[hybrid DFT (HSE06)] monoclinic HfO2 (P2_1/c), silver atom occupying a hafnium lattice site (Ag_Hf), charge +2, spin 1/2, about C1 symmetry, nucleus: O with 3 Hf at 2.15 to 2.21 Å, with the most spin: isotropic part of the ¹⁷O hyperfine tensor = -48.8 MHz, ¹⁷O anisotropic HFCC A_aniso (A∥ = A_iso + 2A_aniso) = -120 MHz, quadrupolar coupling constant χ of oxygen-17 = -12.9 MHz, EFG asymmetry parameter η = 0.05, net unpaired spin inside the atomic Voronoi polyhedron = 0.777 electrons, s-orbital spin population in the atom's PAW sphere = 0.012 electrons
[PBEsol on HSE06 geometries] ordered Hf0.5Zr0.5O2 (Pc), chromium atom occupying a hafnium lattice site (Cr_Hf), polar orthorhombic phase, Hf and Zr in alternate (001) planes, charge -1, spin 3/2, about C1 symmetry, nucleus: O with 1 Cr at 2.00 Å, 1 Hf at 2.03 Å and 1 Zr at 2.15 Å, 2.0 Å from the atom with the most spin: isotropic part of the ¹⁷O hyperfine tensor = 2.51 MHz, ¹⁷O anisotropic HFCC A_aniso (A∥ = A_iso + 2A_aniso) = 1.54 MHz, net unpaired spin inside the atomic Voronoi polyhedron = 0.019 electrons
[PBEsol on HSE06 geometries] monoclinic ZrO2 (P2_1/c), niobium-carbon pair (Nb_Zr–C_O), charge 0, spin 1/2, on the O site with 4 Zr at a mean 2.21 Å, about C1 symmetry, nucleus: O with 3 Zr at 2.14 to 2.27 Å and 1 Nb at 2.33 Å, 2.63 Å from the atom with the most spin (remark: this charge is never the stable one): isotropic part of the ¹⁷O hyperfine tensor = -13.9 MHz, ¹⁷O anisotropic HFCC A_aniso (A∥ = A_iso + 2A_aniso) = -5.29 MHz, quadrupolar coupling constant χ of oxygen-17 = -1.51 MHz, net unpaired spin inside the atomic Voronoi polyhedron = 0.035 electrons
[DD-PBE0 on HSE06 geometries] sapphire (Al2O3), manganese atom occupying an aluminum lattice site (Mn_Al), charge 0, spin 2, about C1 symmetry, nucleus: O with 3 Al at 1.88 to 2.01 Å and 1 Mn at 1.95 Å, 1.95 Å from the atom with the most spin: isotropic part of the ¹⁷O hyperfine tensor = 1.78 MHz, ¹⁷O anisotropic HFCC A_aniso (A∥ = A_iso + 2A_aniso) = 1.72 MHz, quadrupolar coupling constant χ of oxygen-17 = 2.82 MHz, net unpaired spin inside the atomic Voronoi polyhedron = -0.015 electrons
[DD-PBE0 on HSE06 geometries] wurtzite ZnO, indium-copper pair (In_Zn–Cu_Zn), charge +1, spin 1/2, about C1 symmetry, nucleus: O with 1 Cu at 1.91 Å and 3 Zn at 1.96 to 1.99 Å, 1.91 Å from the atom with the most spin: isotropic part of the ¹⁷O hyperfine tensor = -11.9 MHz, ¹⁷O anisotropic HFCC A_aniso (A∥ = A_iso + 2A_aniso) = -9.80 MHz, quadrupolar coupling constant χ of oxygen-17 = -0.89 MHz, net unpaired spin inside the atomic Voronoi polyhedron = 0.052 electrons
[hybrid DFT (HSE06)] MgO (Fm-3m), gallium-fluorine pair (Ga_Mg–F_O), charge +1, spin 1/2, about C4v symmetry, nucleus: O with 5 Mg at 2.09 to 2.13 Å and 1 Ga at 2.15 Å, 2.15 Å from the atom with the most spin, mean of 4 alike (remark: this charge is never the stable one): isotropic part of the ¹⁷O hyperfine tensor = -108 MHz, ¹⁷O anisotropic HFCC A_aniso (A∥ = A_iso + 2A_aniso) = -12.9 MHz, quadrupolar coupling constant χ of oxygen-17 = -1.49 MHz, EFG asymmetry parameter η = 0.24, net unpaired spin inside the atomic Voronoi polyhedron = 0.086 electrons, s-orbital spin population in the atom's PAW sphere = 0.012 electrons
[PBEsol on HSE06 geometries] zinc-blende GaAs (F-43m), Ga on As's site next to O on As's site, charge 0, spin 1/2, about C1 symmetry, nucleus: O with 3 Ga at 1.98 to 2.03 Å, part of the defect, 3.97 Å from the atom with the most spin: isotropic part of the ¹⁷O hyperfine tensor = 2.02 MHz, ¹⁷O anisotropic HFCC A_aniso (A∥ = A_iso + 2A_aniso) = 0.20 MHz, quadrupolar coupling constant χ of oxygen-17 = 6.03 MHz, net unpaired spin inside the atomic Voronoi polyhedron = 0.000 electrons
[DD-PBE0 on HSE06 geometries] quartz (SiO2) (P3_221), copper-sulfur pair (Cu_i–S_O), charge 0, spin 1/2, about C1 symmetry, nucleus: O with 2 Si at 1.61 to 1.63 Å, 3.4 Å from the atom with the most spin (remark: this charge is never the stable one): isotropic part of the ¹⁷O hyperfine tensor = -11.8 MHz, ¹⁷O anisotropic HFCC A_aniso (A∥ = A_iso + 2A_aniso) = -3.01 MHz, quadrupolar coupling constant χ of oxygen-17 = -5.40 MHz, net unpaired spin inside the atomic Voronoi polyhedron = 0.018 electrons
[hybrid DFT (HSE06)] hexagonal La2O3 (P-3m1), oxygen-silicon pair (O_i–Si_La), charge +2, spin 1/2, about Cs symmetry, nucleus: O with 1 O at 1.32 Å and 2 La at 2.59 Å, part of the defect and with the most spin: isotropic part of the ¹⁷O hyperfine tensor = -46.6 MHz, ¹⁷O anisotropic HFCC A_aniso (A∥ = A_iso + 2A_aniso) = -98.4 MHz, quadrupolar coupling constant χ of oxygen-17 = 16.5 MHz, EFG asymmetry parameter η = 0.71, net unpaired spin inside the atomic Voronoi polyhedron = 0.556 electrons, s-orbital spin population in the atom's PAW sphere = 0.009 electrons
[PBEsol on HSE06 geometries] beta-Ga2O3, iron atom occupying a gallium lattice site (Fe_Ga), charge -1, spin 2, on the Ga site with 6 O at a mean 2.00 Å, about Cs symmetry, nucleus: O with 2 Ga at 1.81 Å and 1 Fe at 2.01 Å, 2.01 Å from the atom with the most spin: isotropic part of the ¹⁷O hyperfine tensor = -15.7 MHz, ¹⁷O anisotropic HFCC A_aniso (A∥ = A_iso + 2A_aniso) = -1.29 MHz, quadrupolar coupling constant χ of oxygen-17 = 5.72 MHz, net unpaired spin inside the atomic Voronoi polyhedron = 0.091 electrons
[DD-PBE0 on HSE06 geometries] rutile GeO2 (P4_2/mnm), nitrogen-arsenic pair (N_O–As_Ge), charge +1, spin 1/2, about Cs symmetry, nucleus: O with 3 Ge at 1.87 to 1.91 Å, 2.69 Å from the atom with the most spin, mean of 2 alike: isotropic part of the ¹⁷O hyperfine tensor = -5.28 MHz, ¹⁷O anisotropic HFCC A_aniso (A∥ = A_iso + 2A_aniso) = -3.45 MHz, quadrupolar coupling constant χ of oxygen-17 = 7.91 MHz, net unpaired spin inside the atomic Voronoi polyhedron = 0.018 electrons
[PBEsol on HSE06 geometries] HfSiO4 (I4_1/amd), yttrium-yttrium pair (Y_Hf–Y_Hf), charge 0, spin 1, about C2h symmetry, nucleus: O with 1 Si at 1.59 Å, 1 Hf at 2.10 Å and 1 Y at 2.36 Å, 2.49 Å from the atom with the most spin, mean of 2 alike: isotropic part of the ¹⁷O hyperfine tensor = -0.01 MHz, ¹⁷O anisotropic HFCC A_aniso (A∥ = A_iso + 2A_aniso) = -3.02 MHz, quadrupolar coupling constant χ of oxygen-17 = -2.66 MHz, net unpaired spin inside the atomic Voronoi polyhedron = 0.039 electrons
[DD-PBE0 on HSE06 geometries] tetragonal SrTiO3 (I4/mcm), Cr on Ti's site, charge +1, spin 1/2, about C1 symmetry, nucleus: O with 1 Cr at 1.76 Å, 1 Ti at 2.26 Å and 3 Sr at 2.60 to 2.80 Å, 1.76 Å from the atom with the most spin (remark: some of the distortion may be the host's own): isotropic part of the ¹⁷O hyperfine tensor = 4.65 MHz, ¹⁷O anisotropic HFCC A_aniso (A∥ = A_iso + 2A_aniso) = -3.76 MHz, quadrupolar coupling constant χ of oxygen-17 = -2.68 MHz, net unpaired spin inside the atomic Voronoi polyhedron = -0.067 electrons
[PBEsol on HSE06 geometries] rutile (TiO2), palladium atom occupying a titanium lattice site (Pd_Ti), charge -2, spin 1, about D2h symmetry, nucleus: O with 2 Ti at 1.86 Å and 1 Pd at 2.10 Å, 2.1 Å from the atom with the most spin, mean of 2 alike: isotropic part of the ¹⁷O hyperfine tensor = -31.9 MHz, ¹⁷O anisotropic HFCC A_aniso (A∥ = A_iso + 2A_aniso) = -3.65 MHz, quadrupolar coupling constant χ of oxygen-17 = -3.37 MHz, net unpaired spin inside the atomic Voronoi polyhedron = 0.057 electrons
[PBEsol on HSE06 geometries] rutile SnO2 (P42/mnm), In on Sn's site next to Sb on Sn's site, charge +1, spin 1/2, about Cs symmetry, nucleus: O with 2 Sn at 2.15 to 2.17 Å and 1 In at 2.28 Å, with the most spin: isotropic part of the ¹⁷O hyperfine tensor = -15.9 MHz, ¹⁷O anisotropic HFCC A_aniso (A∥ = A_iso + 2A_aniso) = -60.5 MHz, quadrupolar coupling constant χ of oxygen-17 = -2.44 MHz, net unpaired spin inside the atomic Voronoi polyhedron = 0.425 electrons